DFT results

formula & space group & system & functional & remark & result \\
\hline
Ru$_2$Pd$_3$Pt$_3$ & C222 & - & HISS & - & D(E) averaged from about 0.2 eV below to about 0.2 eV above E$_F$ 0.534 states/eV per atom \\
Sc2Ni4AlSi3 & P-4m2 & on the lattice of Y2Ni4AlSi3 & BEEF-vdW & - & D(E) averaged from about 0.2 eV below to about 0.2 eV above E$_F$ 0.593 states/eV per atom \\
PdSn & P6/mmm & on the lattice of AgSn & vdW-DF-cx & doubtful & D(E) averaged from about 0.2 eV below to about 0.2 eV above E$_F$ 0.732 states/eV per atom \\
ZrTa3C4 & Pm-3m & on the lattice of Ta3MoC4 & MS2 & - & D(E) averaged from about 0.2 eV below to about 0.2 eV above E$_F$ 0.265 states/eV per atom \\
ScHfCoNi & F$\bar{4}$3m & shear strain of +3.38% between the [001] and [110] directions & PBEsol & - & D(E) averaged from about 0.2 eV below to about 0.2 eV above E$_F$ 0.847 states/eV per atom; average v$_F$ 4.102 10⁵ m/s; strain-induced change in total energy 2.957 meV per atom; σ$_{shear}$ 1.881 GPa \\
LaFe$_2$C$_2$ & I4/mmm & - & HISS & - & D(E) averaged from about 0.2 eV below to about 0.2 eV above E$_F$ 0.291 states/eV per atom \\
Ta$_3$Ti$_2$W$_3$ & Immm & uniaxial strain ∥ [001]: +1.6% & OFR2 & - & D(E) averaged from about 0.2 eV below to about 0.2 eV above E$_F$ 1.031 states/eV per atom \\
B20 CrGe & P213 & - & optB86b-vdW & - & D(E) averaged from about 0.2 eV below to about 0.2 eV above E$_F$ 0.996 states/eV per atom; spin polarization around the Fermi energy 27.23 %; maximum local spin moment 0.742 μ_B \\
CaZr$_2$Mo & P4/mmm & - & TM & - & D(E) averaged from about 0.2 eV below to about 0.2 eV above E$_F$ 0.926 states/eV per atom; average v$_F$ 2.341 10⁵ m/s \\
Y2PbSi & Amm2 & on the lattice of Y2SiGe & HSE12 & - & D(E) averaged from about 0.2 eV below to about 0.2 eV above E$_F$ 0.308 states/eV per atom; average v$_F$ 7.284 10⁵ m/s \\
Pd2Si & P-62m & +0.75% uniaxial strain along [11-20] & HSE06 & - & D(E) averaged from about 0.2 eV below to about 0.2 eV above E$_F$ 0.162 states/eV per atom; strain-induced change in total energy 0.245 meV per atom; axial stress under uniaxial loading (tensile positive) 0.754 GPa \\
La2Sc2In2O & I4/mmm & - & PBEsol & doubtful: the average over energy may be far from the value at the Fermi level itself, and can even change the other way & D(E) averaged from about 0.2 eV below to about 0.2 eV above E$_F$ 0.673 states/eV per atom \\